Computed values

tetragonal Ba1 Ga3 In1 in I-4m2, #119 by PBEsol => DOS within ~0.2 eV of EF 0.242 states/eV per atom, G_VRH 30.70 GPa, Hill Young's modulus EH 76.60 GPa, elastic stiffness constant C11 78.20 GPa, elastic stiffness constant C12 33.36 GPa, elastic stiffness constant C13 35.82 GPa
monoclinic Ge3 S5 Se1 in Cm, #8 by r2SCAN+rVV10 => calculated energy gap 0.48 eV